DFT results

DFT-r2SCAN predicts that Ag2MoTe4O12 (No. 15) has a computed least direct gap slope with log volume of 2.85 eV and a hydrostatic bulk modulus of 37.9 GPa.
DFT-r2SCAN gives Ba3In2Al3 (No. 194) a mean interband ε2 from 800 to 2500 nm of 29.
r2SCAN+U predicts that BaRhPuO6 (No. 163) has an energy above hull of 127 meV/atom and a density of 6.73 g/cm³.
DFT-r2SCAN gives Nb6CoAl2 (No. 189) a nearest neighbours (Nb–Co) of 2.47 Å and a nearest neighbours (Nb–Al) of 2.75 Å.